First-principles data

- Pd3In (Pm-3m), neutral In vacancy, In-rich: DFT-r2SCAN (remark: ends as Pd on In's site, 4.9 Å from a vacancy of Pd) change in net magnetic moment 0.0 Bohr magnetons
- lanthanum copper oxysulfide (P4/nmm), neutral missing La atom (v(La)), μ_La at the La-rich limit: DFT-r2SCAN (remark: ends as another defect, in which one Cu atom has left its own site and ends 1.1 Å from the empty one) change in net magnetic moment 1 Bohr magnetons
- 6H-carborundum, neutral missing C atom (v(C)), 2b site (1/3, 2/3, 0.04), C-rich conditions: DFT-r2SCAN change in net magnetic moment 0.0 Bohr magnetons
- orthorhombic perovskite bismuth indate (Pna2_1), neutral missing In atom (v(In)), μ_In at the In-rich limit: DFT-r2SCAN (remark: ends as Bi on In's site beside a vacancy of Bi) change in net magnetic moment 1 Bohr magnetons
- CrV2S4 (C2/m), neutral missing vanadium atom (Va(V)), μ_V at the V-rich limit: DFT-r2SCAN (remark: ends as Cr on V's site beside a vacancy of Cr) change in net magnetic moment 2.6 Bohr magnetons
- CeRh3 (Pm-3m), neutral missing Ce atom (v(Ce)), μ_Ce at the Ce-rich limit: DFT-r2SCAN (remark: ends as Rh on Ce's site, 4.9 Å from a vacancy of Rh) change in net magnetic moment 0.0 Bohr magnetons